Simulation summary

Formula, Space group, Functional, Calculated direct band gap [eV], measured
pseudobrookite MgO5Ti2, -, DFT (LDA), 2.739, band gap 3.6 eV (298 K)
N2SiZn, "P3m1, No. 156", DFT (LDA), 1.012, -
HfS4Ti, "P-3m1, No. 164", r2SCAN+rVV10, 0.724, -
AlGaN3Y, "Cm, No. 8", GW (G₀W₀@PBE), 3.607, -